1. wurtzite zinc monoxide, gallium–vacancy defect pair (Ga<sub>Zn</sub>–V<sub>Zn</sub>), charge +1, spin 1, about Cs symmetry, nucleus: Zn with 4 O at 1.93 to 2.01 Å, 2.01 Å from the atom with the most spin, mean of 2 alike: DD-PBE0 on HSE06 geometries (remark: the isotropic part lacks core polarization) isotropic hyperfine coupling constant of ⁶⁷Zn -8.97 MHz, axial hyperfine parameter b(⁶⁷Zn) (where A∥ = a + 2b) 1.12 MHz